Computed values

r2SCAN+rVV10 predicts that Na2PdC2 (space group P-3m1) has a compression modulus of 51 GPa.

r2SCAN+rVV10 predicts that orthorhombic Mg<sub>3</sub>TeSe<sub>2</sub> (space group Cmcm) has a compression modulus of 60 GPa.

r2SCAN predicts that orthorhombic KO<sub>2</sub> (potassium hyperoxide) (space group Immm) has a compression modulus of 27 GPa.

r2SCAN gives Zr2Nb3AlGeSi2 (space group P41) a compression modulus of 166 GPa.

r2SCAN gives Cs2Ag (space group P42/mnm) a compression modulus of 4 GPa.

r2SCAN+rVV10 predicts that monoclinic thallium yttrium chloride (TlY<sub>2</sub>Cl<sub>7</sub>) (space group P2<sub>1</sub>/c) has a compression modulus of 25 GPa.

r2SCAN+rVV10 gives AgInF6 (space group R-3) a compression modulus of 43 GPa.

r2SCAN+U+rVV10 predicts that V2OF8 (space group C2/c) has a compression modulus of 26 GPa.

r2SCAN gives trigonal Hf<sub>18</sub>C<sub>12</sub>Te<sub>5</sub> (space group P-31m) a compression modulus of 160 GPa.

r2SCAN+rVV10 gives trigonal Zr<sub>4</sub>NbMo<sub>12</sub>SbO<sub>48</sub> (space group P31m) a compression modulus of 41 GPa.

r2SCAN+rVV10 predicts that rhombohedral Sn<sub>2</sub>SbTe (space group R-3m) has a compression modulus of 33 GPa.

r2SCAN predicts that cubic NaBaScWO<sub>6</sub> (space group F-43m) has a compression modulus of 161 GPa.

r2SCAN gives orthorhombic thallium erbium zinc sulfide (TlErZnS<sub>3</sub>) (space group Cmcm) a compression modulus of 35 GPa.

r2SCAN+rVV10 gives In14NbTe14 (space group P-1) a compression modulus of 28 GPa.

r2SCAN+rVV10 predicts that orthorhombic Zn<sub>3</sub>IO<sub>5</sub>F<sub>3</sub> (space group Cmmm) has a compression modulus of 143 GPa.

r2SCAN+rVV10 predicts that orthorhombic BiIn<sub>2</sub>O<sub>3</sub>F<sub>3</sub> (space group P2<sub>1</sub>2<sub>1</sub>2) has a compression modulus of 106 GPa.

r2SCAN+rVV10 predicts that rhombohedral NaTh<sub>2</sub>Ga<sub>2</sub>Ge<sub>2</sub>N<sub>2</sub> (space group R-3m) has a compression modulus of 61 GPa.

r2SCAN predicts that tetragonal AgTaF<sub>6</sub> (silver hexafluorotantalate) (space group P4<sub>2</sub>/mcm) has a compression modulus of 41 GPa.

r2SCAN gives tetragonal barium ruthenium copper phosphide (Ba<sub>2</sub>Ru<sub>2</sub>Cu<sub>4</sub>P<sub>5</sub>) (space group P4/mmm) a compression modulus of 89 GPa.

r2SCAN gives rhombohedral NaBa<sub>2</sub>SrCdAsS<sub>3</sub> (space group R3m) a compression modulus of 45 GPa.

r2SCAN predicts that CsCeZnSe2S (space group Cmcm) has a compression modulus of 26 GPa.

r2SCAN+rVV10 predicts that hexagonal Tl<sub>2</sub>Se (dithallium selenide) (space group P6<sub>3</sub>/mmc) has a compression modulus of 16 GPa.

r2SCAN+rVV10 gives orthorhombic ordered BaGe<sub>1.5</sub>Si<sub>0.5</sub> (space group Imm2) a compression modulus of 47 GPa.

r2SCAN gives hexagonal palladium copper antimonide (Pd<sub>12</sub>Cu<sub>3</sub>Sb<sub>4</sub>) (space group P6<sub>3</sub>/m) a compression modulus of 137 GPa.